First-principles data

formula & symmetry & system & method & remark & result \\
\hline
α-quartz silica & No. 154 & N–H complex (N(O)–Hᵢ), charge -1, spin 1/2, about C1 symmetry, nucleus: O with 2 Si at 1.60 to 1.62 Å, 3.63 Å from the atom with the most spin & HSE06 & this charge is never the stable one & isotropic ¹⁷O hyperfine coupling a -12.6 MHz; axial ¹⁷O hyperfine coupling b (A∥ = a + 2b) -0.40 MHz; quadrupole coupling eQVzz/h of ¹⁷O -5.29 MHz; field-gradient asymmetry η 0.27; net spin on the atom (in its Voronoi cell) 0.006 electrons; net s spin on the atom (in its PAW sphere) 0.001 electrons \\
monoclinic hafnium oxide & No. 14 & substitutional P on the Hf site, charge 0, spin 1/2, about C1 symmetry, nucleus: O with 1 P at 1.57 Å and 2 Hf at 2.22 to 2.26 Å, 1.57 Å from the atom with the most spin & DD-PBE0 on HSE06 geometries & this charge is never the stable one & isotropic ¹⁷O hyperfine coupling a -36.8 MHz; axial ¹⁷O hyperfine coupling b (A∥ = a + 2b) -16.7 MHz; quadrupole coupling eQVzz/h of ¹⁷O -5.70 MHz; net spin on the atom (in its Voronoi cell) 0.089 electrons \\
sinoite (disilicon dinitride oxide) & - & vacancy–H complex (V(O)–Hᵢ), charge -2, spin 1/2, about C1 symmetry, nucleus: O with 2 Si at 1.62 to 1.64 Å, 3.73 Å from the atom with the most spin & r2SCAN on HSE06 geometries & in a test radical the isotropic part was over 25% off the all-electron value & isotropic ¹⁷O hyperfine coupling a -7.67 MHz; axial ¹⁷O hyperfine coupling b (A∥ = a + 2b) -2.32 MHz \\
rutile titanium dioxide & - & substitutional Cu on the Ti site, charge +2, spin 5/2, about C1 symmetry, nucleus: O with 3 Ti at 1.92 to 2.09 Å, 3.49 Å from the atom with the most spin, mean of 2 alike & HSE06 & a lower, rearranged state exists & isotropic ¹⁷O hyperfine coupling a -2.74 MHz; axial ¹⁷O hyperfine coupling b (A∥ = a + 2b) 1.19 MHz; quadrupole coupling eQVzz/h of ¹⁷O -1.84 MHz; field-gradient asymmetry η 0.86; net spin on the atom (in its Voronoi cell) 0.063 electrons; net s spin on the atom (in its PAW sphere) 0.002 electrons \\
m-zirconia & - & vacancy–H complex (V(O)–Hᵢ), charge -2, spin 1/2, on the O site with 4 Zr at a mean 2.21 Å, about C1 symmetry, nucleus: O with 4 Zr at 2.10 to 2.31 Å and 1 H at 2.27 Å, 4.05 Å from the atom with the most spin & HSE06 & - & isotropic ¹⁷O hyperfine coupling a -2.66 MHz; axial ¹⁷O hyperfine coupling b (A∥ = a + 2b) -2.33 MHz; net spin on the atom (in its Voronoi cell) 0.032 electrons; net p spin on the atom (in its PAW sphere) 0.005 electrons \\
ordered Hf₀.₅Zr₀.₅O₂ & No. 7 & substitutional Al on the Zr site, polar orthorhombic phase, Hf and Zr in alternate (001) planes, charge +1, spin 1, about C1 symmetry, nucleus: O with 1 Al at 1.93 Å, 2 Hf at 2.13 to 2.42 Å and 1 Zr at 2.32 Å, 2.7 Å from the atom with the most spin & DD-PBE0 on HSE06 geometries & a lower, rearranged state exists & isotropic ¹⁷O hyperfine coupling a -2.06 MHz; axial ¹⁷O hyperfine coupling b (A∥ = a + 2b) -3.70 MHz; net spin on the atom (in its Voronoi cell) 0.042 electrons \\
α-quartz germanium dioxide & - & substitutional N on the O site, charge 0, spin 1/2, about C1 symmetry, nucleus: O with 2 Ge at 1.74 to 1.75 Å, 2.98 Å from the atom with the most spin & HSE06 & - & isotropic ¹⁷O hyperfine coupling a -0.32 MHz; axial ¹⁷O hyperfine coupling b (A∥ = a + 2b) -3.29 MHz; quadrupole coupling eQVzz/h of ¹⁷O -7.59 MHz; field-gradient asymmetry η 0.60; net spin on the atom (in its Voronoi cell) 0.016 electrons; net p spin on the atom (in its PAW sphere) 0.015 electrons \\
alpha-alumina & No. 167 & N–H complex (N(O)–Hᵢ), charge -1, spin 1/2, about C1 symmetry, nucleus: O with 4 Al at 1.87 to 1.98 Å and 1 H at 2.04 Å, 2.04 Å from the atom with the most spin, mean of 2 alike & r2SCAN on HSE06 geometries & this charge is never the stable one; in a test radical the isotropic part was over 25% off the all-electron value & isotropic ¹⁷O hyperfine coupling a -41.6 MHz; axial ¹⁷O hyperfine coupling b (A∥ = a + 2b) -9.42 MHz \\
wurtzite ZnO & P63mc & C on O's site, charge -1, spin 1/2, about C1 symmetry, nucleus: O with 4 Zn at 1.95 to 2.03 Å, 3.22 Å from the atom with the most spin & r2SCAN on HSE06 geometries & in a test radical the isotropic part was over 25% off the all-electron value & isotropic ¹⁷O hyperfine coupling a -17.3 MHz; axial ¹⁷O hyperfine coupling b (A∥ = a + 2b) -4.95 MHz \\
bixbyite indium oxide & - & F–Mg complex (F(O)–Mg(In)), charge +1, spin 1/2, on the In site with 6 O at a mean 2.18 Å, about C1 symmetry, nucleus: O with 4 In at 2.14 to 2.30 Å, 2.7 Å from the atom with the most spin & r2SCAN on HSE06 geometries & in a test radical the isotropic part was over 25% off the all-electron value & isotropic ¹⁷O hyperfine coupling a -17.8 MHz; axial ¹⁷O hyperfine coupling b (A∥ = a + 2b) -20.0 MHz \\
IGZO (InGaZnO₄) & No. 10 & Al–F complex (Al(Ga)–Fᵢ), Ga and Zn ordered in rows, charge +2, spin 3/2, about C1 symmetry, nucleus: O with 1 Ga at 1.91 Å and 2 Zn at 2.04 Å, 5.87 Å from the atom with the most spin & HSE06 & - & isotropic ¹⁷O hyperfine coupling a -17.5 MHz; axial ¹⁷O hyperfine coupling b (A∥ = a + 2b) -36.4 MHz; quadrupole coupling eQVzz/h of ¹⁷O -10.4 MHz; field-gradient asymmetry η 0.21; net spin on the atom (in its Voronoi cell) 0.693 electrons; net s spin on the atom (in its PAW sphere) 0.012 electrons \\
antiferrodistortive strontium titanate & - & substitutional Al on the Ti site, charge 0, spin 1/2, about C1 symmetry, nucleus: O with 1 Al at 1.90 Å, 1 Ti at 1.96 Å and 4 Sr at 2.75 to 2.78 Å, 2.61 Å from the atom with the most spin & PBEsol on HSE06 geometries & this charge is never the stable one; some of the distortion may be the host's own & isotropic ¹⁷O hyperfine coupling a -7.62 MHz; axial ¹⁷O hyperfine coupling b (A∥ = a + 2b) -17.1 MHz; net spin on the atom (in its Voronoi cell) 0.111 electrons \\
magnesium oxide (MgO) & - & substitutional C on the O site, charge +1, spin 3/2, about Oh symmetry, nucleus: O with 6 Mg at 2.10 to 2.13 Å, 2.96 Å from the atom with the most spin, mean of 12 alike & PBEsol on HSE06 geometries & - & isotropic ¹⁷O hyperfine coupling a -3.01 MHz; axial ¹⁷O hyperfine coupling b (A∥ = a + 2b) -2.91 MHz; quadrupole coupling eQVzz/h of ¹⁷O 0.54 MHz; net spin on the atom (in its Voronoi cell) 0.050 electrons \\